Computed values

| Crystal | System | Method | Lowest Wiberg bond order from Ni to Cl | Highest Wiberg bond order from Ni to Cl | Wiberg bond order from Ni to hydroxide | Lowest Wiberg bond order from Ni to water | Highest Wiberg bond order from Ni to water |
|---|---|---|---|---|---|---|---|
| [NiCl$_2$(OH)(H$_2$O)$_3$]⁻ dissolved in water | octahedral, triplet | ωB97M-V/SMD//B3LYP-D4 with no outer waters | 0.25 | 0.26 | 0.26 | 0.11 | 0.13 |